ZrPt2Se6 (space group P-3m1); GFN1-xTB (tight binding) (remark: doubtful: it relaxed to a cell whose proportions differ from the given one's by over 8%); mean density of states in a window of roughly ±0.4 eV centred on EF: 0.838 states/eV per atom
(001)-oriented BaIrGe surface (space group #198), d_slab = 6.7 Å; r2SCAN meta-GGA; E_vac − EF: 2.7 eV
Y4SiAs2Se (space group I-4m2), P substituting for As (site 2 of 2), 1 in 8; PET-MAD-S 1.6 (machine-learned potential); ΔE_sub: -0.1 eV
Ti3ZnAl2 (space group P4/mmm), (101) surface, 10.8 Å film; r2SCAN meta-GGA; surface energy γ: 2.1 J/m2
ZrMoSe4, P on the Se site (next to 2 Mo and 1 Zr) in a sheet, 1 out of 24; r2SCAN meta-GGA; lattice constant a: 3.543 Å; b lattice parameter: 12.22 Å; vertical distance between the top and bottom atoms: 3.432 Å; change in the in-plane area per atom: 1.325 %
titanium disilicide (TiSi2) (space group #153), Mo on the Si site, 1 out of 18; HSE12+SOC; mean density of states in a window of roughly ±0.4 eV centred on EF: 0.330 states/eV per atom
HfLi4Hg (space group #12); vdW-DF-cx; mean density of states in a window of roughly ±0.4 eV centred on EF: 0.588 states/eV per atom
Cd7ZnSe5Te3 (space group P3m1), neutral O interstitial, 48-atom cell; HSE06 hybrid DFT; largest displacement magnitude among host-lattice atoms: 0.618 Å
(100)-oriented LaPdSb2 surface (space group #129), d_slab = 8.9 Å; r2SCAN meta-GGA; surface energy γ: 0.8 J/m2
Ta3Mo2Rh, slab cut parallel to the (010) plane, t_film ≈ 13 Å, surface ∥ parent {110}_cubic, outermost Mo → Cr; DFT (PBEsol); E_vac − EF: 4.6 eV
zircon-type LuVO4 (space group I41/amd), (100) surface, 7.0 Å film; DFT (PBEsol); CBM depth below vacuum: 4.4 eV
Ba2Au (space group #139), Sr on the Ba site, 1 out of 18; r2SCAN meta-GGA; lattice constant a: 4.052 Å; c: 15.20 Å; average bond length at the dopant site (9 nearest neighbors): 3.695 Å; volume change per atom: -0.844 %